DFT results

Within r2SCAN+rVV10, the 8-cation-layer unsupported (101) slab of polar Pmn2_1 HfO₂ (bare slab, face polarity assigned from the unrelaxed cut, indices in the 3.4 × 5.1 × 3.8 Å basis) (remark: not checked against measurements; the film left that phase as it relaxed, and what it became depends on the search) is found to have an average bond length in cation layer 1 from the positive polar surface of 2.033 angstrom, an average bond length in cation layer 2 from the positive polar surface of 2.088 angstrom, an average bond length in cation layer 3 from the positive polar surface of 2.118 angstrom, an average bond length in cation layer 4 from the positive polar surface of 2.122 angstrom, an average bond length in cation layer 5 from the positive polar surface of 2.129 angstrom and an average bond length in cation layer 6 from the positive polar surface of 2.129 angstrom.